Simulation summary

Formula; Space group; System; Theory; Remark; Result
amorphous SiO2 surface with OH at an areal density of 4.1 nm⁻²; -; "surface O atom (bonded to Si, and to Al of the adsorbate; level with the adsorbate-free surface's top heavy atom; one of 2 alike) beside the adsorbed product of the step O-H* + O-AlEt2* → (O)2AlEt* + C2H6 (earlier: AlEt3 monomer binds at O-H and loses Et as C2H6), coverage 0.69 × 10¹⁴ cm⁻²"; r2SCAN on r2SCAN+rVV10 geometries; "one small patch, and a learned potential made the glass; the surface is metastable, as it has a lower form; the product may have lower forms"; "O Bader charge (ground state) -1.62 e; Q_Bader of O (final state, incl. core-hole charge) -0.88 e; spread of the O 1s initial-state shifts across like atoms (highest minus lowest) 0.16 eV"
monoclinic HfO2; P2_1/c; Zr_{Hf}–Va_{O}, defect charge 0, O site with CN = 4, host d(O–Hf) = 2.14–2.25 Å; DFT (r2SCAN); the vacancy's electrons may be shared out unevenly; "Bader charge of one O atom 2.8 Å from the defect center -1.36 e; Bader charge of one O atom 3.0 Å from the defect center -1.30 e; q_Bader(O) for one atom 3.1 Å from the defect center (lower of 2 distinct values at this distance) -1.38 e; q_Bader(O) for one atom 3.1 Å from the defect center (higher of 2 distinct values at this distance) -1.30 e; Bader charge of one O atom 3.3 Å from the defect center -1.37 e; Bader charge of one O atom 3.5 Å from the defect center -1.30 e"
hydroxylated α-Al2O3(0001) surface with 15.3 bridging OH groups per nm²; -; "surface O atom (bonded to 2 Al, and to Hf of the adsorbate; accepting an H bond from O; level with the adsorbate-free surface's top heavy atom) beside the adsorbed product of the step O-Hf(NEtMe)3* + H2O → O-Hf(NEtMe)2(OH)* + HNEtMe (earlier: Hf(NEtMe)4 binds at O-H and loses NEtMe as HNEtMe), coverage 0.73 × 10¹⁴ cm⁻²"; r2SCAN on r2SCAN+rVV10 geometries; the product may have lower forms; "O Bader charge (ground state) -1.51 e; Q_Bader of O (final state, incl. core-hole charge) -0.88 e"